Computed values

rSCAN predicts that Au2CuInSn4 in Pmn21 (at 0.5 GPa) has a density of states within about 0.4 eV of the Fermi energy of 0.371 states/eV per atom. DFT (LDA) predicts that TiSnS4 in I-4 (-3% uniaxial strain along [001]) has a strain energy per atom of 1.516 meV per atom and a uniaxial stress (+ tensile, − compressive) of -0.636 GPa. DFT-PBE gives KHgSb in P63/mmc (-3% uniaxial strain along [1-100]) a strain energy per atom of 4.046 meV per atom and a uniaxial stress (+ tensile, − compressive) of -1.287 GPa. PBE+D3(BJ) gives zinc sulphide in P63/mmc (started as NiAs type) a ρ_calc of 5.009 g/cm^3, a mean distance to the closest neighbouring atom of 2.528 angstrom, a lattice parameter a of 3.574 angstrom, a cell parameter along the c axis of 5.842 angstrom and a minimum nearest-neighbour distance for Zn of 2.528 angstrom. In experiments on ZnS (6H, P63mc), the density is 4.099 g/cm³. DFT-PBEsol predicts that SrPbTi2O6 in P4/mmm (on the lattice of SrCaTi2O6) has a mean distance to the closest neighbouring atom of 2.087 angstrom and a mean distance between the lead site and the 12 closest atoms of 2.754 angstrom. DFT-PBE predicts that HfZrCN in R3m (-0.8% biaxial strain in the (0001) plane) has a density of states within about 0.2 eV of the Fermi energy of 0.235 states/eV per atom and a ⟨vF⟩ of 8.699 10⁵ m/s. DFT (LDA) predicts that a sheet of boron nitride (+1.5% biaxial strain in its plane) has an E_vac − E_CBM of 1.87 eV. DFT-PBE gives HfWMoC2 in R3m a ρ_calc of 12.56 g/cm^3, a mean distance to the closest neighbouring atom of 2.160 angstrom, a lattice parameter a of 3.162 angstrom, a cell parameter along the c axis of 22.10 angstrom and a mean distance between the hafnium site and the 3 closest atoms of 2.237 angstrom. MACE-MPA-0 (machine-learned potential) gives TiIrSi2 in P4/mmm (remark: doubtful: it relaxed to a cell whose proportions differ from the given one's by over 8%) an atomic volume of 13.4 A^3/atom. HSEsol gives a sheet of vanadium diselenide a calculated band gap of 1.03 eV. DFT-PBEsol gives IrCo7 in P-6m2 (-1.5% biaxial strain in the (0001) plane) a density of states within about 0.2 eV of the Fermi energy of 0.927 states/eV per atom, a spin polarisation of the electronic states near the Fermi level of -37.95 %, a largest local magnetic moment (spin contribution) of 1.727 μB, a strain energy per atom of 10.21 meV per atom and a ⟨σ∥⟩ (tension positive) of -9.406 GPa. DFT-PBE gives VRuGe in Ima2 an atomic volume of 14.4 A^3/atom. PET-MAD-S 1.6+D3(BJ) (machine-learned potential) gives Al2TaNbO8 in Cm (-3% biaxial strain in the (001) plane, other dimensions held) a strain energy per atom of 28.99 meV per atom and a ⟨σ∥⟩ (tension positive) of -14.07 GPa. DFT (r2SCAN) gives VNbO4 in Cmmm (spins ferromagnetic) a net magnetization of 0.32 Bohr magnetons per atom. PET-OMat-S (machine-learned potential) predicts that Zn2SSe in P3m1 (+1.5% biaxial strain in the (0001) plane) has a strain energy per atom of 3.891 meV per atom and a ⟨σ∥⟩ (tension positive) of 1.850 GPa. DFT-PBE gives zinc-blende GaAs in F-43m a lattice parameter a of 5.742 angstrom, a ρ_calc of 5.074 g/cm^3 and a mean distance to the closest neighbouring atom of 2.487 angstrom. Measurements on GaAs (F-43m) find a = 5.66 Å (zincblende, 298 K) and a density of 5.32 g/cm³ (zincblende, 300 K).